First-principles data

Formula; Case; Functional; Remark; Result
low-density non-crystalline InGaZnO4 (mass density 5.24 g/cm³); O atom (bonded to 1 In and 2 Zn at 1.94 to 2.06 Å), defect-free quenched configuration #4; LAK on r2SCAN geometries; "such values missed their lab check; a learned potential made the glass"; ¹⁷O NMR quadrupolar coupling parameter C_Q 4.87 MHz
amorphous SiO2 with a surface OH concentration of 4.1 × 10¹⁴ cm⁻²; "etch step (*O)2SiF2 + HBr(g) → (*O)SiBrF2 + *OH (HBr breaking the Si-O back bond; once the site has reacted with 1 HF), Si center, neighbors before reaction F (1.57 Å), F (1.58 Å), O (1.60 Å) and O (1.61 Å), scission of the 1.61 Å bond, 1.45 nm² cell"; HSE06-D3(BJ)//r2SCAN+rVV10 with a ωB97M-V cluster correction; "not checked against measurements; one patch of a glass that a learned potential made; one site of one small amorphous model; the surface is metastable, as it has a lower form"; "reactant adsorption energy (negative if bound) -0.45 eV; reaction energy from separated reactants to product 0.08 eV"